DFT results

formula & case & theory & remark & result \\
\hline
combined attack of H3PO4 and H3O⁺ on a Si(CH3)3-NHSiH3 cluster representing SiCN with Si–N bond rupture in aqueous medium & with 3 extra waters treated explicitly, 1 mol L⁻¹ preassembled etchant, direct pathway involving no adduct & LC-ωPBE-D3(BJ)/SMD//B3LYP-D4 & this method missed its lab check; the change with temperature is unreliable; ωB97M-V's Si-N barriers are far below those from measured etch rates & log10 of the Eyring rate constant per bond (s⁻¹) at 80 °C and 1 M preassociated etchant 8.0; log10 of the Eyring rate constant per bond (s⁻¹) at 160 °C and 1 M preassociated etchant 7.3 \\
the aqueous cleavage of the Si-N bond of Si(NH2)2-NH in the ring Si(NH2)2NH(SiH2NH) (a cluster model of silicon nitride) by HF with H3O⁺ & 3 further explicit waters, etchant at 1 mol/L, its parts already together, associative path & LC-ωPBE-D3(BJ)/SMD//B3LYP-D4 & this method missed its lab check; the change with temperature is unreliable; ωB97M-V's Si-N barriers are far below those from measured etch rates & log10 of the Eyring rate constant per bond (s⁻¹) at 80 °C and 1 M preassociated etchant 10.1 \\